Calculated properties

r²SCAN gives Ti3MoCo2Si2Ge (Ima2) a formation energy of -0.67 eV atom⁻¹. GGA-PBEsol predicts that Sc2Ir3PdSi4 (P-4m2) has a near-Fermi-level density of states (DOS, window half-width ≈ 0.2 eV) of 0.409 states/eV per atom, a Hill-averaged shear modulus GH of 52.99 GPa, an E_VRH of 145.3 GPa, a second-order elastic constant C11 of 234.7 GPa, a second-order elastic constant C12 of 143.1 GPa and a second-order elastic constant C13 of 166.2 GPa. vdW-DF gives C8H26Al2N4 (P-1) (at 3 GPa) an electron effective mass of 1.24 mₑ. PBEsol+D3(BJ) predicts that Al2Ga2Sb3As (P3m1) (remark: doubtful: it includes the strain energy of another functional's geometry) has a formation energy of -0.09 eV atom⁻¹. TM predicts that Li6Bi2SC4O16 (Fd-3) (remark: doubtful: it includes the strain energy of another functional's geometry) has a formation energy of -1.61 eV atom⁻¹. LDA+SOC gives LaIrCoO6 (P312) a magnetic moment per atom of 0.13 μ_B/atom. PET-MAD-S 1.6 (machine-learned potential) gives Hg2PoTe (P4/mmm) (+2% uniaxial strain along [110]) (remark: without LO-TO splitting) a highest-frequency Γ mode without LO–TO splitting of 116 cm⁻¹. r2SCAN+rVV10 predicts that PtZn2Cu4 (R3m) has a near-Fermi-level density of states (DOS, window half-width ≈ 0.2 eV) of 0.329 states/eV per atom. rVV10 gives TaW3S4Se4 (Imm2) (-1.6% biaxial strain in the (010) plane) a near-Fermi-level density of states (DOS, window half-width ≈ 0.4 eV) of 0.341 states/eV per atom, a strain energy per atom of 7.686 meV per atom and an average in-plane stress (tensile positive) of -3.739 GPa. optB86b-vdW predicts that C6H10O6 (C2) has a calculated E_gap of 4.26 eV. r²SCAN gives Y4SeTe5 (C2/m) a bulk modulus K of 34 GPa. rev-vdW-DF2 gives CS2 (Cmce) (remark: doubtful) a mh* (harmonic average over directions) of 1.137 mₑ. r²SCAN gives Rh4Ni2In2BC (I4/mmm) a formation energy of -0.28 eV atom⁻¹. M06-SX predicts that ZrFe2Ge (Fm-3m) has a calculated minimum vertical band gap of 2.506 eV and a mh* (harmonic average over directions) of 0.339 mₑ. mBJ predicts that Ga7AlS8 (P3m1) (+2% biaxial strain in the (0001) plane, other dimensions held) has a calculated E_gap of 2.29 eV. GGA-PBEsol predicts that TiV2Mn (Fm-3m) (on the lattice of TiV2Mo) has a Debye temperature from elastic constants of 309.9 K. GGA-PBEsol gives Hf4GaS8 (F-43m) (on the lattice of Ti4GaS8) a near-Fermi-level density of states (DOS, window half-width ≈ 0.4 eV) of 0.330 states/eV per atom, a Hill-averaged shear modulus GH of 31.64 GPa, an E_VRH of 87.09 GPa, a second-order elastic constant C11 of 157.1 GPa, a second-order elastic constant C12 of 97.63 GPa and a second-order elastic constant C44 of 32.96 GPa. r²SCAN gives TaCo3 (I4/mmm) (on the lattice of TaIr3) a near-Fermi-level density of states (DOS, window half-width ≈ 0.2 eV) of 0.531 states/eV per atom, a spin polarization near the Fermi level of -57.48 % and a largest on-site spin moment of 1.823 Bohr magnetons. r²SCAN predicts that Sc9Al3N2 (P-3m1) has a lattice parameter a of 6.259 Å, a unit-cell parameter c of 7.684 Å, a mass per unit volume of 3.271 g/cm3, a mean nearest-neighbour distance of 2.392 Å, a minimum distance from Al to its nearest neighbors of 3.127 Å and a longest Al–neighbour distance in the first coordination sphere of 3.149 Å. GGA-PBEsol predicts that B35 FeGe (+2.4% uniaxial strain along [11-20], other dimensions held) has a mean nearest-neighbour distance of 2.459 Å, a minimum distance from Ge to its nearest neighbors of 2.455 Å and a longest Ge–neighbour distance in the first coordination sphere of 2.516 Å. r²SCAN gives CsAlCl2Br2 (R3m) a formation energy of -1.41 eV atom⁻¹. LDA gives Pt10PbGe (Pmmm) a near-Fermi-level density of states (DOS, window half-width ≈ 0.4 eV) of 0.843 states/eV per atom. GGA-PBEsol gives La8P2Te4SeS (C2/m) a cell volume per atom of 29.3 A^3/atom. BLYP predicts that CaCu6Ge2 (P4/mmm) has a near-Fermi-level density of states (DOS, window half-width ≈ 0.2 eV) of 0.284 states/eV per atom.